Simulation summary

1. monoclinic HfO$_{2}$ (P2$_{1}$/c), F–F defect pair (F$_\text{O}$–F$_\text{O}$), charge -1, spin 1/2, on the O site with 3 Hf at a mean 2.08 Å and the O site with 3 Hf at a mean 2.08 Å, about C1 symmetry, nucleus: F with 2 Hf at 2.16 to 2.17 Å, 1 F at 2.28 Å and 2 O at 2.44 to 2.47 Å, part of the defect, 2.96 Å from the atom with the most spin: hybrid DFT (HSE06) (remark: in a test radical the isotropic part was over 25% off the all-electron value) principal ¹⁹F hyperfine value (smallest in size) 18.2 MHz, principal ¹⁹F hyperfine value (middle in size) 18.8 MHz, principal ¹⁹F hyperfine value (largest in size) 35.8 MHz, core-polarization part of the isotropic ¹⁹F hyperfine coupling -2.97 MHz